Simulation summary

At the r²SCAN level, MoCo3N4 [No. 121] shows a cell volume per atom of 10.9 Å³ per atom.